Computed values

formula; functional; remark; result
P3121 GeO2(10-10) on R-3m Al4C3(0001); r2SCAN+rVV10 with HSE06 band edges; -; "VBO (GeO2 − Al4C3) -3.52 eV; CBO (GeO2 − Al4C3) -0.227 eV"
MgTe/InSb0.6875As0.3125 on CdS0.1875Te0.8125(110); HSE06 + spin-orbit coupling; "a layer has next to no gap; this method failed a lab check: barrier for electrons"; CBO (InSb0.6875As0.3125 − MgTe) -1.72 eV
Fm-3m AgBr(110) on P42/mnm SnO2(100); r2SCAN+rVV10; -; "separation work 0.753 J/m^2; shortest interatomic distance across the interface 2.28 Å; interface dipole (ID) -0.292 eV"
P-4m2 InGaAs2(100) [zincblende (110)] on R-3m RbHoSe2(10-14); r2SCAN+rVV10; -; "separation work 0.563 J/m^2; shortest interatomic distance across the interface 2.75 Å; interface dipole (ID) 0.988 eV"
cubic ZnS(100)/t-HfO2(100) stack; r2SCAN+rVV10; -; "separation work 1.24 J/m^2; shortest interatomic distance across the interface 1.95 Å; interface dipole (ID) 1.09 eV"
Amm2 BaTiO3(100) on P21/c Ca3WO6(001); r2SCAN+rVV10 with HSE06 band edges; -; "VBO (BaTiO3 − Ca3WO6) 0.555 eV; CBO (BaTiO3 − Ca3WO6) -0.549 eV"
PbSe(110) deposited on Si(110), fit 2; r2SCAN+rVV10 with HSE06 band edges; -; "VBO (PbSe − Si) -0.0805 eV; CBO (PbSe − Si) -0.886 eV"
Sn(110)/Ni3B(010) stack, fit 2; r2SCAN+rVV10; -; "separation work 3.41 J/m^2; shortest interatomic distance across the interface 2.45 Å; Φ(Sn) − Φ(Ni3B) -0.367 eV"